monoclinic AlGa6N7 in C2/m, monoclinic, under biaxial strain of +0.5% in the (100) plane by PBE => longest Ga–neighbour distance in the first coordination sphere 2.176 Å, out-of-plane strain normal to (100) -0.423 %
GaTaO4 in Cmc21 by PBE => longest Ga–neighbour distance in the first coordination sphere 2.072 Å
monoclinic AlGaO3 in C2/m, monoclinic, under biaxial strain of +1.5% in the (001) plane by PBEsol => longest Ga–neighbour distance in the first coordination sphere 2.086 Å
orthorhombic GaIn3Te2Se2 in F222, orthorhombic, under 4.5 GPa pressure by r2SCAN => longest Ga–neighbour distance in the first coordination sphere 3.430 Å, ΔV/V_0 -12.79 %
Mg4CuGaO6 in P2/m, at 8 GPa by PBEsol => longest Ga–neighbour distance in the first coordination sphere 1.909 Å, ΔV/V_0 -4.999 %
Ag5CuGaSn in Pmm2, +1.5% uniaxial strain along [100] by PBE => longest Ga–neighbour distance in the first coordination sphere 2.965 Å, average Poisson strain -0.517 %
GaAlSb2 in Cm, +2.4% uniaxial strain along [100] by PBEsol => longest Ga–neighbour distance in the first coordination sphere 2.689 Å, average Poisson strain -0.503 %
monoclinic AlGaN2 in Cm, monoclinic, under biaxial strain of +1% in the (010) plane by PBE => longest Ga–neighbour distance in the first coordination sphere 1.988 Å, out-of-plane strain normal to (010) -0.558 %
orthorhombic Ga2B2N3P in Pmm2, orthorhombic, under 6 GPa pressure by PBE+D3(BJ) => longest Ga–neighbour distance in the first coordination sphere 1.959 Å, ΔV/V_0 -6.623 %
monoclinic AlGa6As6Sb in Cm, monoclinic, under biaxial strain of +1.6% in the (001) plane by PBEsol => longest Ga–neighbour distance in the first coordination sphere 2.638 Å, out-of-plane strain normal to (001) -1.215 %
monoclinic Ga3InN4 in Cm, monoclinic, under biaxial strain of -1.5% in the (100) plane by PBEsol => longest Ga–neighbour distance in the first coordination sphere 2.006 Å, out-of-plane strain normal to (100) 0.860 %
tetragonal TaGaBa2O6 in P4/mmm, tetragonal, (100) plane strained biaxially by +2.4%, remaining dimensions unchanged by PBEsol (remark: doubtful) => longest Ga–neighbour distance in the first coordination sphere 2.199 Å
monoclinic Ga2Al2P3As in Pm, monoclinic, ε_[100] = +0.8%, uniaxial by PBEsol => longest Ga–neighbour distance in the first coordination sphere 2.456 Å, average Poisson strain -0.151 %
Ba2YGaTe5 in Cmc21, -2.4% uniaxial strain along [001] by LDA => longest Ga–neighbour distance in the first coordination sphere 2.708 Å, average Poisson strain 0.927 %
InGaSeTe in Cm, -1% biaxial strain in the (100) plane by PBEsol => longest Ga–neighbour distance in the first coordination sphere 2.977 Å, out-of-plane strain normal to (100) 0.769 %
monoclinic Ga4P3N in Cm, monoclinic, under biaxial strain of +2.4% in the (010) plane by PBE => longest Ga–neighbour distance in the first coordination sphere 2.481 Å, out-of-plane strain normal to (010) -1.248 %
orthorhombic Ga2Ni3Ti3B in Amm2, orthorhombic, under biaxial strain of -1% in the (001) plane by PBEsol => longest Ga–neighbour distance in the first coordination sphere 2.954 Å, out-of-plane strain normal to (001) 0.970 %
orthorhombic Ga4Ta3Zr3 in Amm2, orthorhombic, under biaxial strain of -0.8% in the (001) plane by PBE => longest Ga–neighbour distance in the first coordination sphere 2.895 Å, out-of-plane strain normal to (001) 0.553 %
monoclinic Ga2InScN4 in Pm, monoclinic, ε_[100] = +4.5%, uniaxial by PBE => longest Ga–neighbour distance in the first coordination sphere 2.059 Å, average Poisson strain -1.045 %
monoclinic Ga3Pd7 in C2/m, monoclinic, under biaxial strain of -3% in the (001) plane by r2SCAN => longest Ga–neighbour distance in the first coordination sphere 3.115 Å, out-of-plane strain normal to (001) 4.256 %
Ga7P6As in Imm2, +1% uniaxial strain along [100] by PBE => longest Ga–neighbour distance in the first coordination sphere 2.471 Å, average Poisson strain -0.219 %
Ag2Ga2SeS3 in P1, -1.2% biaxial strain in the (001) plane by PBEsol => longest Ga–neighbour distance in the first coordination sphere 2.539 Å, out-of-plane strain normal to (001) 1.121 %
orthorhombic GaB3N2As2 in Pmm2, orthorhombic, under 8 GPa pressure by rev-vdW-DF2 => longest Ga–neighbour distance in the first coordination sphere 1.803 Å, ΔV/V_0 -12.43 %
monoclinic SbGaSe2Te in Pm, monoclinic, ε_[100] = +3%, uniaxial by PBE+D3(BJ) => longest Ga–neighbour distance in the first coordination sphere 3.303 Å, average Poisson strain -0.800 %